First-principles data

| Crystal | Case | Functional | Remark | Result |
|---|---|---|---|---|
| gaseous FeCl⁻ | quintet, anion of: iron monochloride | ωB97X-D3(BJ) | - | Fe–Cl distance 2.275 Å |
| gaseous FeCl2(CO)3 | name: tricarbonyldichloroiron | ωB97X-D3(BJ) | a ground state's spin is unsure | Fe–Cl distance (center to ligand) 2.225 Å; center-to-ligand d_min(Fe–C) 2.164 Å; longest centre–ligand distance r_max(Fe–C) 2.346 Å; smallest C–Fe–C bond angle 96 degrees; widest angle at iron between two Fe–C bonds 169 degrees; smallest C–Fe–Cl bond angle 89 degrees |